DFT results

A Ge atom (in GeH3; bonded to 3 H, and to Si of the surface) of reacted GeH4 (split into GeH3 (on Si) and H (on Si)) on pristine p(2×2)-reconstructed Si(100) with buckled dimers (at a coverage of 0.85/nm²) was studied in r2SCAN+rVV10 (remark: other products may be lower), where its minimum bond distance r_min(Ge–H) equals 1.52 angstrom, its length of the longest germanium–hydrogen bond equals 1.53 angstrom, its Ge(adsorbate)-Si(surface) bond distance equals 2.37 angstrom and its height above the topmost non-hydrogen atom of the adsorbate-free surface equals 2.0 angstrom.